bare Mo(110) versus AlN(0001), with NH2 on three in four of the top Al atoms and NH3 on the rest, initial uptake of MoO2Cl2 after the inhibitor aniline (100 Pa; a layer with a one-molecule gap in each cell wherever it stays), precursor at 10 Pa | transition-state theory on rev-vdW-DF2//r2SCAN+rVV10 (no better than guessing on published processes) (remark: this method missed its lab check on sticking probabilities; first steps on ideal surfaces, not a film's selectivity; the limits are for a further step that takes 1 s or no time; this approach missed its lab check on selectivity; uptake on AlN is rough; uptake on Mo(110) may be too high) | lower limit of the common logarithm of the Mo(110)-to-AlN uptake-rate ratio at 250 °C: 3.9 | lower limit of the common logarithm of the Mo(110)-to-AlN uptake-rate ratio at 400 °C: 4.4 | lower limit of the common logarithm of the Mo(110)-to-AlN uptake-rate ratio at 550 °C: 4.6 | upper limit of log10 of the uptake rate on Mo(110) over that on AlN at 250 °C: 7.1 | upper limit of log10 of the uptake rate on Mo(110) over that on AlN at 400 °C: 6.8 | upper limit of log10 of the uptake rate on Mo(110) over that on AlN at 550 °C: 6.6